r²SCAN gives ordered CdCu<sub>2</sub>S<sub>2.5</sub>Se<sub>0.5</sub> (P3m1) a D<sub>calc</sub> of 4.946 g/cm3, a mean NN distance of 2.326 Å, a cell parameter a of 3.803 Å, a lattice parameter c of 19.25 Å and a ⟨d<sub>NN</sub>⟩ (Cu site, 4-fold coordination) of 2.287 Å.
sX-LDA predicts that TiTcNiAl (F-43m) (using the TiTcPtAl cell parameters) (remark: doubtful) has a computed electronic band gap of 0.0 eV.
SOGGA11-X gives ScY6GaN8 (P3m1) (on the lattice of ScIn6GaN8) a photon energy at which the absorption coefficient reaches 10 μm⁻¹ of 6.101 eV, a reflectance (589 nm) of 14.49 %, a refractive index at 589 nm of 2.230, an optical constant k at λ = 589 nm of 0.000, a refractive index at 193 nm of 3.256 and an optical constant k at λ = 193 nm of 0.487.
HSE gives Mn<sub>3</sub>Pt<sub>2</sub>PdNi<sub>6</sub> (Pmm2) a net magnetization of 1.4 μB/atom.
HSE12s predicts that Pd<sub>5</sub>NiGe<sub>4</sub> (Pm) (uniaxial [100] strain of +1.5%, laterally clamped) has a D(E) averaged from about 0.2 eV below to about 0.2 eV above E<sub>F</sub> of 0.152 states/eV per atom, a strain energy of 2.103 meV per atom and a uniaxial stress (tension positive) of 2.874 GPa.
r²SCAN predicts that Sr<sub>3</sub>Hg<sub>2</sub>P<sub>4</sub> (C2/m) (biaxially strained by +3% in the (010) plane) has a distance from P to its farthest first-shell neighbor of 3.240 Å and an out-of-plane strain normal to (010) of -1.697 %.
r2SCAN+rVV10 gives Zn₆SSeTe₄ (Cm) a computed electronic band gap of 1.6 eV.
r²SCAN predicts that Ru<sub>9</sub>Al (P-6m2) (-1.5% (11-20) biaxial strain, out-of-plane dimension fixed) has a D(E) averaged from about 0.2 eV below to about 0.2 eV above E<sub>F</sub> of 0.731 states/eV per atom, a strain energy of 15.43 meV per atom and an average in-plane normal stress (+ tensile, − compressive) of -12.28 GPa.